VASP (PBEsol) predicts that Co Σ5(210) with two B has a boundary energy of -0.566 J/m², a segregation energy of -1.75 eV per solute and a boundary expansion of 0.475 Å. Our DFT code (PBE) predicts that the Ag Σ5(310) grain boundary co-doped with B and O has a boundary energy of -1.82 J/m², a work of separation of 0.695 J/m² and a boundary expansion of 1.17 Å.